First-principles data

Q: What does r2SCAN+rVV10 give for the reaction SiH4 → SiH3* + H* (dissociative adsorption) on adsorbate-free TiN(100) (cell cross-section 1.16 nm² parallel to the surface) (remark: its electronic state is in doubt)?
A: The transition-state interatomic distance of the Si–H bond broken in the reaction is 3.18 Å and the lower bound on ν$_{imag}$ at the transition state is 335 cm⁻¹.

Q: What does r2SCAN+rVV10 give for the etch step (*Si)GeH3 → *SiH + GeH2(g) (GeH2 leaving; once the site has reacted with 2 H2) on Si$_{0.5}$Ge$_{0.5}$(100)(2×1) with two H per dimer (one on each atom) (initial-state bond distances at the Ge site: 1.53, 1.53 and 1.54 Å to H, 2.39 Å to Si, with two of these bonds (1.53, 2.39 Å) breaking, surface cell of 1.22 nm²) (remark: one random arrangement of the alloy; the saddle covers only part of the step)?
A: The Si-H distance at the transition state (a bond that the reaction forms) is 1.82 Å, the germanium–hydrogen separation in the transition state for the bond that breaks is 1.72 Å, the germanium–silicon separation in the transition state for the bond that breaks is 2.41 Å and the lower bound on the magnitude of the TS imaginary frequency is 317 cm⁻¹.

Task: estimate the r2SCAN+rVV10 result for the reaction SiH3* → SiH2* + H* (further dissociation; following SiH4 → SiH3* + H*; the grafted Si is bonded to three Ru of the surface) on bare Ru(0001) facet (cell cross-section 1.01 nm² parallel to the surface) (remark: other bonds change too).
Answer: transition-state interatomic distance of the Si–H bond broken in the reaction 2.30 Å and lower bound on ν$_{imag}$ at the transition state 345 cm⁻¹

Task: estimate the r2SCAN+rVV10 result for the etch step (*Si)GeH2(OH) → *SiH + GeH(OH)(g) (GeH(OH) leaving) on H/Si(111) at a coverage of one H on every top-layer Si atom (computational cell spanning 1.15 nm² in the surface plane).
Answer: Si-H distance at the transition state (a bond that the reaction forms) 1.83 Å, germanium–hydrogen separation in the transition state for the bond that breaks 1.74 Å, germanium–silicon separation in the transition state for the bond that breaks 2.41 Å and lower bound on the magnitude of the TS imaginary frequency 330 cm⁻¹

Task: estimate the r2SCAN+rVV10 result for the etch step (*O)3SiF + H2(g) → (*O)2SiHF + *OH (H2 breaking the Si-O back bond) on single-silanol-terminated (101) surface of α-cristobalite SiO$_{2}$ with a hydroxyl density of 4.9 nm⁻² (computational cell spanning 1.63 nm² in the surface plane).
Answer: Si-H distance at the transition state (a bond that the reaction forms) 1.67 Å, O-H distance at the transition state (a bond that the reaction forms) 1.16 Å, scissile H–H bond length in the transition-state geometry 1.08 Å, silicon–oxygen separation in the transition state for the bond that breaks 1.80 Å and lower bound on the magnitude of the TS imaginary frequency 1198 cm⁻¹

Task: estimate the r2SCAN+rVV10 result for the reaction Si2H6(g) + H* → SiH3* + SiH4(g) (exchange with a surface group; the molecule's Si atom bonds to the surface group's H atom, and the rest of the molecule stays on the surface) at a surface P atom on H-terminated InP(001)-(2×2) (one H on each dimer, 1.39 nm² cell).
Answer: TS bond length of the new Si-H bond 1.75 Å, Si-Si distance at the transition state (a bond that the reaction breaks) 2.75 Å, saddle-point distance R(P···H) of the bond broken in the reaction 1.79 Å and lower bound on the magnitude of the TS imaginary frequency 747 cm⁻¹